First-principles data

Within PET-OMat-S (machine-learned potential), FeCo₂Ni (P4/mmm) (biaxially strained by -1% in the (100) plane) is found to have a cell volume per atom of 11 Å3/atom. Cu2InAlO4 (P-3m1) (+2% biaxial strain in the (10-10) plane) was studied in DFT-PBEsol, where its cell volume per atom equals 12 Å3/atom. AlTaSe4 (P-6m2) was studied in rev-vdW-DF2, where its cell volume per atom equals 22 Å3/atom. Within SevenNet-l3i5 (machine-learned potential), PdNiGe₂ (Pmc2₁) (-2.25% strain applied along the [010] axis) is found to have a cell volume per atom of 15 Å3/atom. Fe₈Co₇Ni (P4/mmm) (under an applied pressure of 6 GPa) was studied in MACE-MPA-0 (machine-learned potential), where its cell volume per atom equals 11 Å3/atom. Within PBEsol+D3(BJ), Cd3MgSe3Te (P3m1) is found to have a cell volume per atom of 28 Å3/atom. Within PET-OMat-S (machine-learned potential), YOs₂Si₂ (I4/mmm) is found to have a cell volume per atom of 17 Å3/atom. ordered Ge₀.₂Sn₀.₈S₀.₄Te₀.₆ (I4mm) (under an applied pressure of 1.5 GPa) was studied in SevenNet-l3i5 (machine-learned potential), where its cell volume per atom equals 28 Å3/atom. Within DFT-PBEsol, ordered In₀.₇₅Ga₀.₂₅P₀.₂₅As₀.₇₅ (R3m) is found to have a cell volume per atom of 26 Å3/atom. Within MACE-MPA-0 (machine-learned potential), ordered PdNiGe₀.₅Si₁.₅ (Pm) (biaxially strained by +0.75% in the (001) plane) is found to have a cell volume per atom of 14 Å3/atom. Within PET-MAD-S 1.6 (machine-learned potential), VTaC₂ (P6̄) is found to have a cell volume per atom of 11 Å3/atom. Ti₂NbMoAl₁₂ (P4/mmm) was studied in PET-OMat-S (machine-learned potential), where its cell volume per atom equals 16 Å3/atom.